## CuMg2V2O8 in P21/c, temperature: 300
HSE06 results
remark: without scattering by spins
lattice contribution to the thermal conductivity at 300 K, maximum over all directions (Boltzmann transport, HSE06): 6.58 W/(m·K)
average isotopically pure lattice thermal conductivity at 300 K (BTE, HSE06): 5.86 W/(m·K)
lattice thermal conductivity along the a axis at 300 K from the Boltzmann transport equation with HSE06: 6.47 W/(m·K)
κ_ph,b (300 K, HSE06 BTE): 6.58 W/(m·K)
phonon thermal conductivity along c at 300 K from Boltzmann transport calculations with the HSE06 hybrid functional: 4.98 W/(m·K)

## Pr₂AgSi₃ in Imm2
r2SCAN results
ρ_calc: 6.04 g/cm^3
E_compound − E_competing phases: -22 meV per atom
density of states at the Fermi energy: 0.39 per eV per atom

## SnNb2O6 in C2/c
perturbation theory (r2SCAN) results
electronic relative permittivity ε_el provided to AMSET: 6.2

## Ca₂PbGe₂ in P4/mbm
time-dependent r2SCAN results
main EELS peak energy (TDDFT): 13.5 eV